{"formula": "tetragonal Cs3AuCl2", "sg": "I4/mmm", "xc": "revTPSS", "volume [Å³ per atom]": 45.7}
{"formula": "triclinic H2SeCl", "sg": "P1", "case": "pressurized to 8 GPa", "xc": "rVV10", "calculated smallest direct gap [eV]": 2.080}
{"formula": "rhombohedral B2NP", "sg": "R3m", "xc": "rVV10", "calculated band gap [eV]": 0.30}
{"formula": "monoclinic Hg2Mn2S3Te", "sg": "Pm", "xc": "DFT-PBEsol", "formation energy [eV per atom]": -0.18}